Computed values

[PET-OMat-S+D3(BJ) (machine-learned potential)] Na2In2SiS6 (Cc), neutral interstitial S (S_i), 44 atoms per supercell, pure elements as reference: energy of formation = 0.77 eV
[PET-MAD-S 1.6 (machine-learned potential)] Mg2Ga9Al (P4/mmm), neutral Ga vacancy (site 1 of 4), 24-atom cell, from the pure elements: energy of formation = -0.16 eV